Compound; Case; Method; Remark; Alloy formation energy referenced to the corresponding BiSbSeTe2 and ScSbSeTe2 sheets [meV/atom]
ScBi3Sb4Se4Te8; 2D sheet; DFT-PBE; -; -7.004
ScBiSb2Se2Te4; 2D sheet; SCAN; doubtful: it includes the strain energy of another functional's geometry; 13.01